{"compound": "RbCl₂", "space_group": "I4/mmm", "system": "Se dopant on a Cl site (SeCl) (6-fold site), 1 out of 20", "method": "PBEsol", "remark": "doubtful: the cell's symmetry or starting geometry may have kept it from a lower structure", "calculated E_LUMO − E_HOMO [eV]": 0.000}
{"compound": "GaIn₆P₃As₄", "space_group": "R3m", "system": "Ge dopant on an In site (GeIn) (site 3 of 6), 16.7% Ge doping", "method": "r2SCAN", "calculated E_LUMO − E_HOMO [eV]": 0.000}
{"compound": "L12 Pd3Sn", "space_group": "Pm-3m", "system": "Ni substituting for Pd, 4.17% Ni", "method": "PBEsol", "remark": "doubtful: the moment doesn't fit the electron count, so bands are partly filled on this k-mesh", "calculated E_LUMO − E_HOMO [eV]": 0.000}
{"compound": "ordered Hf₀.₅Ti₀.₅SSe", "space_group": "C2/m", "system": "neutral antisite Ti on the Hf sublattice (TiHf), 36-site supercell", "method": "LDA", "calculated E_LUMO − E_HOMO [eV]": 0.000}
{"compound": "ordered InAs₀.₇₅Sb₀.₂₅", "space_group": "P4̄m2", "system": "neutral vacant In site (VIn) (next to 2 As and 2 Sb), 32-site supercell", "method": "SCAN", "calculated E_LUMO − E_HOMO [eV]": 0.000}
{"compound": "InRuZrSc", "space_group": "P4mm", "system": "Hf dopant on a Sc site (HfSc), 1 out of 8", "method": "HSE06", "remark": "doubtful: the moment doesn't fit the electron count, so bands are partly filled on this k-mesh", "calculated E_LUMO − E_HOMO [eV]": 0.000, "net spin magnetisation per cell [μB]": 0.502, "maximum local spin moment [μB]": 0.031}
{"compound": "CuCaF₅", "space_group": "C2/c", "system": "Na dopant on a Ca site (NaCa), 1 out of 4", "method": "r2SCAN+D3(BJ)-ATM", "remark": "not the ground state", "calculated E_LUMO − E_HOMO [eV]": 0.000}
{"compound": "ordered Cd₀.₇₅Zn₀.₂₅S₀.₂₅Se₀.₇₅", "space_group": "P3m1", "system": "Bi dopant on a Se site (BiSe) (site 2 of 3), 1 out of 12", "method": "HSE06", "calculated E_LUMO − E_HOMO [eV]": 0.000}
{"compound": "MoY₆O₁₂", "space_group": "R3̄", "system": "Hf dopant on an Y site (HfY), 1 out of 12", "method": "WC", "calculated E_LUMO − E_HOMO [eV]": 0.157}
{"compound": "Mo2SSe2Te", "space_group": "P-6m2", "system": "P substituting for S, 25% P", "method": "r2SCAN+rVV10", "calculated E_LUMO − E_HOMO [eV]": 0.000}
{"compound": "La₂SiBr₂", "space_group": "P3̄m1", "system": "Hf dopant on a La site (HfLa), 1 out of 18", "method": "PBEsol", "calculated E_LUMO − E_HOMO [eV]": 0.000}
{"compound": "wolframite-type ScTaO4", "space_group": "P2/c", "system": "Mo substituting for Ta, 1 in 4", "method": "HSE06", "calculated E_LUMO − E_HOMO [eV]": 2.134, "net spin magnetisation per cell [μB]": 1, "maximum local spin moment [μB]": 0.461}
{"compound": "pyrite-type PbO₂", "system": "Cu dopant on a Pb site (CuPb), 1 out of 8", "method": "r2SCAN", "calculated E_LUMO − E_HOMO [eV]": 0.000}
{"compound": "Se", "space_group": "P3₁21", "system": "substitutional Be dopant (BeSe), 5.56% Be doping", "method": "PBEsol+D3", "calculated E_LUMO − E_HOMO [eV]": 0.040}
{"compound": "Ni₄Ti₃Ge₂Si₂", "space_group": "C2/m", "system": "neutral vacant Si site (VSi), 33-site supercell", "method": "r2SCAN+rVV10", "calculated E_LUMO − E_HOMO [eV]": 0.000}
{"compound": "ordered GaP₀.₂₅As₀.₅Sb₀.₂₅", "space_group": "Pm", "method": "PBEsol", "calculated E_LUMO − E_HOMO [eV]": 0.000}
{"compound": "β-As₂Te₃", "system": "Rh dopant on a Te site (RhTe) (6-fold site), 1 out of 21", "method": "HSE06+D3(BJ)", "calculated E_LUMO − E_HOMO [eV]": 0.000}
{"compound": "Sr2La4Sn3O2", "space_group": "I4/mmm", "method": "HSE06", "calculated E_LUMO − E_HOMO [eV]": 0.000}
{"compound": "Ge₂Bi₂S₂Te₃", "space_group": "R3m", "system": "neutral vacant Te site (VTe) (next to 6 Bi), 36-site supercell", "method": "HSE06", "calculated E_LUMO − E_HOMO [eV]": 0.000, "net spin magnetisation per cell [μB]": 0.000, "maximum local spin moment [μB]": 0.067}
{"compound": "δ-GaSe", "system": "Si dopant on a Ga site (SiGa) (site 2 of 4), 1 out of 24", "method": "rVV10", "calculated E_LUMO − E_HOMO [eV]": 0.000}
{"compound": "chalcopyrite-type CuPN₂", "system": "Pb dopant on a P site (PbP), 1 out of 8", "method": "HLE17", "calculated E_LUMO − E_HOMO [eV]": 0.000}
{"compound": "AlRh₅Sc₂B₂", "space_group": "P4/mbm", "system": "C dopant on a B site (CB), 1 out of 8", "method": "HSE06", "calculated E_LUMO − E_HOMO [eV]": 0.000}
{"compound": "In3Ga2As3Sb2", "space_group": "I-4m2", "method": "r2SCAN", "calculated E_LUMO − E_HOMO [eV]": 0.000}
{"compound": "Cd₇S₂Se₃Te₂", "space_group": "Cm", "system": "Cl dopant on a Te site (ClTe) (site 1 of 2), 1 out of 6", "method": "vdW-DF3-opt2", "calculated E_LUMO − E_HOMO [eV]": 0.000}
{"compound": "CdPb₃Te₄", "space_group": "Cmmm", "method": "HSE06", "calculated E_LUMO − E_HOMO [eV]": 0.069}
{"compound": "LiTl2FeF6", "space_group": "Fm-3m", "system": "neutral Fe vacancy, 40-atom cell", "method": "PBEsol+U", "calculated E_LUMO − E_HOMO [eV]": 0.191}
{"compound": "CuSrF₄", "space_group": "I4/mcm", "method": "HSE06", "calculated E_LUMO − E_HOMO [eV]": 5.251, "maximum local spin moment [μB]": 0.805}
{"compound": "AlIn₅P₂As₄", "space_group": "P3m1", "system": "neutral vacant P site (VP) (next to 4 In), 48-site supercell", "method": "HSE06", "calculated E_LUMO − E_HOMO [eV]": 0.000}
{"compound": "OsCs₂O₂F₄", "space_group": "C2/m", "system": "neutral interstitial F (Fᵢ), 36-site supercell", "method": "SOGGA11-X", "calculated E_LUMO − E_HOMO [eV]": 2.185, "net spin magnetisation per cell [μB]": 1, "maximum local spin moment [μB]": 0.910}
{"compound": "Ti4AlN3", "space_group": "P63/mmc", "method": "r2SCAN+D3(BJ)", "calculated E_LUMO − E_HOMO [eV]": 0.000}
{"compound": "RuK₂O₂F₄", "space_group": "C2/m", "method": "PBEsol", "calculated E_LUMO − E_HOMO [eV]": 1.036}
{"compound": "ordered In₀.₇₅Ga₀.₂₅As", "space_group": "P3m1", "system": "Sn dopant on a Ga site (SnGa), 1 out of 4", "method": "HSE06", "calculated E_LUMO − E_HOMO [eV]": 0.000}